Calculated properties

Crystal; Space group; Functional; Result
Ga3CuMg3Ge2; P-62m; DFT-r2SCAN; "interband ε2 (3 eV) 27; interband ε2 (5 eV) 5.7"
GaCuPd6; P4/mmm; DFT-r2SCAN; "interband ε2 (0.5 eV) 103; interband ε2 (0.75 eV) 65; interband ε2 (1 eV) 28; interband ε2 (1.25 eV) 24; interband ε2 (1.5 eV) 23; interband ε2 (2 eV) 19"